{"compound": "W5Si3", "space_group": "I4/mcm", "system": "W5Si3-type structure, in tension along [110], other stresses relaxed", "method": "PBEsol", "true stress in tension at 1% strain [GPa]": 3.92, "true stress in tension at 2.5% strain [GPa]": 9.20, "true stress in tension at 5% strain [GPa]": 16.3, "true stress in tension at 7.5% strain [GPa]": 21.6, "true stress in tension at 10% strain [GPa]": 25.1}
{"compound": "cubic aluminum arsenide", "space_group": "F-43m, No. 216", "system": "one-dimensional strain normal to (100), laterally clamped", "method": "RPBE", "true stress in tension at 1.2% strain [GPa]": 1.19, "true stress in tension at 3% strain [GPa]": 2.93, "true stress in tension at 6% strain [GPa]": 5.69, "true stress in tension at 9% strain [GPa]": 8.25, "true stress in tension at 12% strain [GPa]": 10.6, "true stress in tension at 15% strain [GPa]": 12.7}
{"compound": "tetragonal ruthenium(IV) oxide", "space_group": "P42/mnm, No. 136", "system": "rutile-type, [100] uniaxial tension, all other stress components relaxed", "method": "PBEsol", "true stress in tension at 1% strain [GPa]": 0.84, "true stress in tension at 2.5% strain [GPa]": 2.33, "true stress in tension at 5% strain [GPa]": 5.39, "true stress in tension at 7.5% strain [GPa]": 9.36, "true stress in tension at 10% strain [GPa]": 14.2, "true stress in tension at 12.5% strain [GPa]": 19.6}